First-principles data

tetragonal Al₂Nb₃(100) (space group P4/mbm), film 17.4 angstroms in thickness | r²SCAN | vacuum work function: 4.2 eV
Cs2LaLuS4 (space group P-3m1), Sr substituting for La, 1 in 4 | r2SCAN+rVV10 (remark: doubtful) | total spin moment ms of the cell: 0.334 Bohr magnetons | maximum local spin moment: 0.032 Bohr magnetons
monoclinic PtCoSe₄ (space group P2/m), isolated sheet, 2 layers thick | LDA | N(E) within ~0.2 eV of EF: 0.712 states/eV per atom
orthorhombic PtLaMg₂ (space group Cmcm) | r2SCAN+SOC | calculated band gap Eg: 0.0 eV